HfAuIn (F-43m) by r²SCAN with spin–orbit coupling (remark: The undoped crystal's own electrons and holes change the coefficient by 10 μV/K or more up to 10¹⁹ per cm³ at 600 K and up to 10²⁰ at 900 K, and the second set's often at heavier doping and lower temperature too. Those values, of which some even have their sign reversed, hang on the gap, and on giving electrons and holes the same relaxation time. HSE06 gives these bands a gap of 0.51 eV) → intrinsic σ/τ at room temperature 0.0013 ×10¹⁸ per Ω m s, intrinsic σ/τ at 600 K 0.20 ×10¹⁸ per Ω m s, intrinsic σ/τ at 900 K 1.3 ×10¹⁸ per Ω m s
Nd4Si3S12 (R3c), T/K = 600 by r2SCAN → κph ∥ a 0.38 W/(m K), κph ∥ b 0.38 W/(m K), lattice thermal conductivity κl in the c direction 0.56 W/(m K)